Calculated properties

At the r2SCAN+rVV10 shifted to the HSE06 gap level, RuI3Cl in No. 63 shows a refractive index extrapolated to infinite wavelength of 3.41, an electronic dielectric constant of 11.6, a refractive index at 589 nm of 2.40, a long-wavelength birefringence of 0.229, a birefringence at 589 nm of 0.504 and a photon energy at which the direct absorption coefficient reaches 1 μm⁻¹ of 1.09 eV.
According to r2SCAN+rVV10, CaYAgTe3 in No. 62 has a zz component of the Ag electric-field-gradient tensor in its principal axis system of 1.23 ×10²¹ V/m², a silver electric field gradient (EFG) asymmetry parameter of 0.80, a zz component of the Ca electric-field-gradient tensor in its principal axis system of -1.28 ×10²¹ V/m², a calcium electric field gradient (EFG) asymmetry parameter of 0.94, a magnitude of the Ca quadrupole coupling constant of 1.26 MHz and a max. NQR freq. (Ca) of 0.245 MHz.
At the r2SCAN+rVV10 level, La6Bi2As3Te in No. 12 shows a single-crystal elastic constant C46 of -9.7 GPa.
At the r2SCAN meta-GGA level, CaAu2Zn2In in No. 164 shows an ε2^inter(3 eV) of 9.1 and an ε2^inter(5 eV) of 5.1.